- ordered Sr0.5Ca1.5Pb3Ga (#160), constrained to the SrCa3Mg6Ga2 lattice: PBEsol (remark: doubtful) electronic DOS in a window of about ±0.4 eV centered on the Fermi energy 0.464 states/eV per atom
- Cu3HgPd2 (#164): PBEsol electronic DOS in a window of about ±0.4 eV centered on the Fermi energy 0.354 states/eV per atom, highest zone-center phonon frequency of the computed cell 209.5 1/cm
- ordered NiSn1.25Ge0.75 (#215), +0.8% uniaxial strain parallel to [001]: HISS (remark: doubtful) electronic DOS in a window of about ±0.4 eV centered on the Fermi energy 0.243 states/eV per atom
- Ca3O4Ta (#13): r²SCAN electronic DOS in a window of about ±0.4 eV centered on the Fermi energy 0.140 states/eV per atom
- C6Nb3Ta2W (#156): r²SCAN electronic DOS in a window of about ±0.4 eV centered on the Fermi energy 0.364 states/eV per atom
- PbSn4 (#87): WC (remark: doubtful) electronic DOS in a window of about ±0.4 eV centered on the Fermi energy 0.458 states/eV per atom
- As2Ir2Rb (#139): LDA electronic DOS in a window of about ±0.4 eV centered on the Fermi energy 0.304 states/eV per atom
- BaGeNi (#62): WC electronic DOS in a window of about ±0.4 eV centered on the Fermi energy 0.591 states/eV per atom
- Mo3Nb2 (#69): optB86b-vdW electronic DOS in a window of about ±0.4 eV centered on the Fermi energy 0.571 states/eV per atom
- C2Cr2NNb (#38): HSE06 electronic DOS in a window of about ±0.4 eV centered on the Fermi energy 0.181 states/eV per atom
- Hg7S5SeTe (#160): LDA (remark: doubtful) electronic DOS in a window of about ±0.4 eV centered on the Fermi energy 0.369 states/eV per atom
- AgAuTi4Zr6 (#139): HSE06 electronic DOS in a window of about ±0.4 eV centered on the Fermi energy 0.830 states/eV per atom
- As6CuPdZr4 (#121): BEEF-vdW electronic DOS in a window of about ±0.4 eV centered on the Fermi energy 0.437 states/eV per atom
- KHg2BSe2S2 (Pmn21): WC (remark: doubtful) electronic DOS in a window of about ±0.4 eV centered on the Fermi energy 0.114 states/eV per atom
- CoLa2RhSi6 (#38): HISS electronic DOS in a window of about ±0.4 eV centered on the Fermi energy 0.252 states/eV per atom, alloy formation enthalpy from the I4mm parent compounds LaCoSi3 and LaRhSi3 -1.488 meV per atom
- WTe3Se8 (R-3m), at 1 GPa: SCAN+rVV10 (remark: doubtful) electronic DOS in a window of about ±0.4 eV centered on the Fermi energy 0.359 states/eV per atom
- ordered Y3ZnAl1.5In0.5 (#107): SG4 electronic DOS in a window of about ±0.4 eV centered on the Fermi energy 0.567 states/eV per atom, alloy formation enthalpy from the P4/mmm parent compounds Y3ZnAl2 and Y3ZnIn2 5.362 meV per atom
- MoNb2Ru9 (#164): r²SCAN electronic DOS in a window of about ±0.4 eV centered on the Fermi energy 1.012 states/eV per atom
- CaEu3Sn8 (P-3m1): PBEsol electronic DOS in a window of about ±0.4 eV centered on the Fermi energy 1.217 states/eV per atom, spin polarization P close to the Fermi level 86.50 %, highest zone-center phonon frequency of the computed cell 170.6 1/cm, largest local spin magnetic moment μ_spin 6.870 μB, alloy formation enthalpy from the P-3m1 parent compounds CaSn2 and EuSn2 2.770 meV per atom
- Au4La (#139): LDA electronic DOS in a window of about ±0.4 eV centered on the Fermi energy 0.381 states/eV per atom
- delta-InNi (#221): SCAN electronic DOS in a window of about ±0.4 eV centered on the Fermi energy 0.480 states/eV per atom
- AgBa2Pd2 (#12): GAM electronic DOS in a window of about ±0.4 eV centered on the Fermi energy 0.530 states/eV per atom
- Ag2GaSiSr (#5): HSE06 electronic DOS in a window of about ±0.4 eV centered on the Fermi energy 0.335 states/eV per atom
- GaZnZr4 (#97): HSE06 electronic DOS in a window of about ±0.4 eV centered on the Fermi energy 0.654 states/eV per atom